DFT results

compound	symmetry	system	functional	formation energy with the Fermi level at midgap [eV]
CdCu2SiTe2S2	Fmm2	P_{Si} center, in the growth that favours it most	r2SCAN with HSE06 band edges	1.79
SnZn2Se4	I-4	Se_{Zn} center, site 2c at 0 0.5 0.25, in the growth that favours it most	r2SCAN+rVV10 with HSE06 band edges	1.55